Simulation summary

CaTi2O4-type MgAl2O4, rhenium on the magnesium site, 1/6 substitution by r²SCAN (remark: doubtful: the cells may differ in a second way, such as a distortion that only some of them made, so their differences needn't come from the stated change) => average distance from the impurity site to the 6 nearest atoms 2.176 angstrom
BaBiO3 [R3], Sn substituting for Bi (site 2 of 2), 1 in 8 by HSE06 => average distance from the impurity site to the 6 nearest atoms 2.100 angstrom, relative change in mean atomic volume -0.939 %
MgPb2Sn3Te6 [C2/m], bismuth on the tin site (site 2 of 2), 16.7% Bi-doped by GGA-PBEsol => average distance from the impurity site to the 6 nearest atoms 3.155 angstrom, relative change in mean atomic volume 0.580 %
SrPdBi2O6 [R3], barium on the strontium site, 1/4 substitution by r²SCAN => average distance from the impurity site to the 6 nearest atoms 2.739 angstrom
PbSn5Te6 [C2/m], antimony on the tellurium site (site 1 of 2), 1/18 substitution by r²SCAN => average distance from the impurity site to the 6 nearest atoms 3.106 angstrom
La3Pt9ZnB2 [P-3m1], chlorine on the boron site, 1/4 substitution by r²SCAN => average distance from the impurity site to the 6 nearest atoms 2.833 angstrom, relative change in mean atomic volume 6.399 %
CaNbO3 [R3c], Fe substituting for Ca, 1 in 6 by r²SCAN (remark: doubtful: the run may have ended in a false, metastable or unconverged electronic or spin state) => average distance from the impurity site to the 6 nearest atoms 2.289 angstrom
Pd2In3 [P-3m1], lead on the indium site (6-fold site), 11.1% Pb-doped by r²SCAN => average distance from the impurity site to the 6 nearest atoms 2.832 angstrom, relative change in mean atomic volume 2.195 %
1T'-TaTe2 [C2/m], La substituting for Ta (site 2 of 2), 5.56% La by r2SCAN+D3(BJ) => average distance from the impurity site to the 6 nearest atoms 3.031 angstrom